First-principles data

| formula | case | functional | remark | result |
|---|---|---|---|---|
| reaction HCOOH* → HCO* + OH* on Ru(0001) precovered with 1.9 (EtCp) per nm² | slab area 1.59 × 10⁻¹⁴ cm² per cell | harmonic transition-state theory on rev-vdW-DF2 | this method missed its lab check on clean surfaces' barriers; any barrier to entering the layer is left out | log10 of the probability of reaction per impinging gas molecule at 300 °C, provided the layer does not block it -0.3 |
| the reaction Zn(C2H5)2* + IrCl(CO)3* → Zn(C2H5)2Cl* + Ir(CO)3* on Ir(111) | - | harmonic transition-state theory on RPBE//rev-vdW-DF2 | a reactant or product has no intact minimum; further bonds break past the saddle | log10(k_f/s⁻¹) at 200 °C, per site at unit coverages 11.6; log10(k_f/s⁻¹) at 300 °C, per site at unit coverages 11.8; log10(k_f/s⁻¹) at 400 °C, per site at unit coverages 11.9 |
| HfO2:Ca (Pca2₁, 3.12% cation-site substitution, 1.56% of O sites vacant for charge balance) | ε = +2% (biaxial), (111) film, Hf31CaO63 SQS supercell, uniform P reversal along the tetragonal-mediated path | PBEsol | not checked against measurements; the tetragonal structure is no minimum here, so the path may pass by others | ferroelectric switching barrier 45.0 meV per formula unit; reaction energy of polarization switching, E_final − E_initial, without dopant rearrangement 9.2 meV per formula unit; half of the polarisation reversal 2P_s along the c-axis 45.0 μC/cm² |
| bare W(110) | reaction C4H10N* → C4H9* + HN* at a full inhibitor layer of butylamine (bound by BuNH2 → C4H10N* + ½ H2; 6.1 per nm²), 1.48 nm² cell | rev-vdW-DF2//r2SCAN+rVV10 | r2SCAN+rVV10 missed its lab check on layers' densities and losses | activation barrier 1.40 eV |
| low-density non-crystalline InGaZnO4 (mass density 5.53 g/cm³) | H atom (neighbours In at 1.86 Å (which has 4 O), In at 2.34 Å (5 O); nearest O at 2.83 and 2.90 Å) at interstitial H (charge -1; as H on metal; nearest metals In at 1.9 Å, In at 2.3 Å, Ga at 3.2 Å, In at 3.2 Å and In at 3.3 Å) | r²SCAN | such values missed their lab check, which had only other elements; a learned potential made the glass; usually not the lowest form at this charge | NQCC C_Q for ²H 0.047 MHz; asymmetry parameter of the nuclear quadrupole interaction 0.13 |
| gas-phase reaction SbBr3 + H2O → SbBr2(OH) + HBr | - | CCSD(T)//PBE0-D3(BJ) | not checked against measurements; the saddle lies below the separated products; the barrier from the reactants' complex may be much higher | ΔH‡ (298 K), one step, relative to separated reactants 51.0 kJ/mol |
| bare Cu(111) | reaction MoO2Cl2 → MoO2Cl* + Cl* at a full inhibitor layer of ethanol (bound by EtOH → C2H5O* + ½ H2; 4.7 per nm²), 1.48 nm² cell, gas at 10 Pa | transition-state theory on optB88-vdW//r2SCAN+rVV10 | not checked against measurements; the product can fall back, so it assumes a further step that takes 1 s; with estimated vibrations | log10 of the net rate per site in s⁻¹ at 250 °C, ignoring competing reactions 2.0; log10 of the net rate per site in s⁻¹ at 400 °C, ignoring competing reactions -0.3; log10 of the net rate per site in s⁻¹ at 550 °C, ignoring competing reactions -2.5 |
| α-cristobalite SiO2(101) with 4.9 single silanols per nm² | reaction O-H* + HfCp(NMe2)3 → O-Hf(NMe2)3* + CpH (first ligand exchange), 1.63 nm² cell | rev-vdW-DF2//r2SCAN+rVV10 | not checked against measurements; includes a rearrangement after desorption; other bonds change too | desorption energy E_des (gaseous product) -0.51 eV |
| AlMe3 adsorbed on bare amorphous HfO2 | non-dissociative adsorption, θ = 0.84 nm⁻² | ωB97M-V//r2SCAN+rVV10 | not checked against measurements; one small patch, and a learned potential made the glass | binding energy relative to ½ Al2Me6(g) (negative = more stable than the free dimer) -2.11 eV |
| polar o-HfO2 with 3.12% of the cations replaced by Ti | at zero stress, single quasirandom Hf31TiO64 supercell without domain walls, tensor axes: 1 long axis, 3 along P (P = 0 in fluorite) | LDA | not checked against measurements | elastic constant C44 95 GPa; elastic constant C55 100 GPa; elastic constant C66 143 GPa |
| OH-terminated a-WO3 (4.1 OH/nm²) as a model for tungsten native oxide | bis(ethylcyclopentadienyl)ruthenium adsorbed on a full inhibitor layer of bis(dimethylamino)dimethylsilane (bound by SiMe2(NMe2)2 + 2 H* → SiC4H13N* + C2H7N; 2.0 per nm²), 1.46 nm² of surface per supercell | rev-vdW-DF2//r2SCAN+rVV10 | not checked against measurements; one patch of a glass that a learned potential made | E_ads of the molecule (negative = bound) -0.70 eV |
| amorphous mixed oxide of indium, gallium and zinc in the atomic proportions 4:1:1 | In atom (bonded to 6 O; to 5 O without the defect; 2.72 Å from the defect) at interstitial H (charge +1; as a hydroxyl; nearest metals In at 2.7 Å, In at 2.7 Å, In at 2.8 Å, In at 3.0 Å and In at 3.1 Å) | HSE06 on r2SCAN geometries | such values missed their lab check, which had only other elements; a learned potential made the glass; the structure isn't a minimum in HSE06; includes a lasting rearrangement of the glass; the sign means little, as η is near 1 | indium-115 quadrupolar coupling C_Q -104 MHz |